First-principles data

r2SCAN+rVV10 gives single Cr atom on suspended pristine single-layer h-BN, 6% biaxial tension applied (remark: not checked against measurements; assumes that the spin changes freely) an energy barrier for passing through the monolayer from the landing site of 4.04 eV.
rev-vdW-DF2 on r2SCAN+rVV10 geometries gives Ag adatom on free-standing 1H-phase MoS2 monolayer under 4% biaxial tension with a top-face and a bottom-face S vacancy placed as close as possible (remark: not checked against measurements; assumes that the spin changes freely) an energy barrier for passing through the monolayer from the landing site of 1.91 eV.
r2SCAN+rVV10 gives one Re adatom on free-standing monolayer 1H-MoS2 with a 21.8° pentagon-heptagon tilt boundary containing Mo-Mo bonds (remark: not checked against measurements; the saddle is unconfirmed; leaving the opening costs more) an energy barrier for passing through the monolayer from the landing site of 0.75 eV.
rev-vdW-DF2 on r2SCAN+rVV10 geometries predicts that one Ru atom on free-standing pristine monolayer 1H-WSe2, at 6% biaxial tension (remark: not checked against measurements; a trap on the path costs more to leave) has an energy barrier for passing through the monolayer from the landing site of 0.06 eV.
RPBE on r2SCAN+rVV10 geometries predicts that one Li atom on a free-standing pristine HfSe2 monolayer with the octahedral 1T structure (remark: not checked against measurements; may not be converged) has an energy barrier for passing through the monolayer from the landing site of 2.93 eV.
rev-vdW-DF2 predicts that one magnesium atom on an unsupported 1H-phase TaS2 monolayer with one sulfur vacancy on the upper side (remark: not checked against measurements) has an out-of-plane diffusion barrier across the sheet from the top side, from the landing site of 2.75 eV and an Ea for penetration of the sheet from below, from the landing site of 2.45 eV.
HSE06+rVV10 on r2SCAN+rVV10 geometries predicts that one Ru atom on free-standing pristine graphene, at 2% biaxial tension (remark: not checked against measurements; the saddle is unconfirmed; assumes that the spin changes freely) has an energy barrier for passing through the monolayer from the landing site of 8.24 eV.
r2SCAN+rVV10 gives one Rh atom on free-standing monolayer 1H-MoS2 with two S vacancies, one in each face and as close as they can be, at 2% biaxial tension (remark: not checked against measurements; leaving the opening costs more) an energy barrier for passing through the monolayer from the landing site of 1.43 eV.
rev-vdW-DF2 on r2SCAN+rVV10 geometries predicts that one lithium atom on an unsupported 1H-phase MoTe2 monolayer with one tellurium vacancy on the upper side (remark: not checked against measurements) has an out-of-plane diffusion barrier across the sheet from the top side, from the landing site of 2.52 eV and an Ea for penetration of the sheet from below, from the landing site of 1.88 eV.
RPBE on r2SCAN+rVV10 geometries predicts that one indium atom on an unsupported 1H-phase WSe2 monolayer with one selenium vacancy on the upper side (remark: not checked against measurements) has an out-of-plane diffusion barrier across the sheet from the top side, from the landing site of 6.15 eV and an Ea for penetration of the sheet from below, from the landing site of 5.50 eV.
r2SCAN+rVV10 predicts that isolated Ga atom on substrate-free 1H-MoS2 single layer with a same-side S vacancy pair on nearest-neighbour sites of the upper face (remark: not checked against measurements) has an out-of-plane diffusion barrier across the sheet from the top side, from the landing site of 3.42 eV and an Ea for penetration of the sheet from below, from the landing site of 3.17 eV.
r2SCAN+rVV10 predicts that an isolated Bi atom on unsupported graphene with a tetravacancy centred on one C site, its three neighbours also missing (remark: not checked against measurements; assumes that the spin changes freely) has an energy barrier for passing through the monolayer from the landing site of 2.13 eV.
rev-vdW-DF2 on r2SCAN+rVV10 geometries predicts that lone In atom on a substrate-free pristine GaSe single layer (remark: not checked against measurements) has an energy barrier for passing through the monolayer from the landing site of 2.37 eV.
RPBE-D3(0) on r2SCAN+rVV10 geometries predicts that a single S atom on freestanding graphene with one O-substituted nanopore (six-carbon ring removed, all 6 rim C atoms replaced) (remark: r2SCAN+rVV10 missed the one such barrier measured; assumes that the spin changes freely; partly strain, at r2SCAN+rVV10's lattice constant) has an energy barrier for passing through the sheet from the landing site of 1.95 eV.
rev-vdW-DF2 on r2SCAN+rVV10 geometries gives single Hf atom on unsupported 1H-phase MoS2 monolayer with a pore left by removing one Mo and its full shell of six S (remark: not checked against measurements; may not be converged; the empty opening is metastable; leaving the opening costs more) an energy barrier for passing through the monolayer from the landing site of 0.26 eV.
r2SCAN+rVV10 predicts that one Pd atom on free-standing pristine monolayer 1H-MoS2, at 4% biaxial tension (remark: not checked against measurements; assumes that the spin changes freely) has an energy barrier for passing through the monolayer from the landing site of 3.12 eV.